Computed values

[DFT-r2SCAN] BiAsO3 [P41, no. 76]: theoretical band gap = 2.80 eV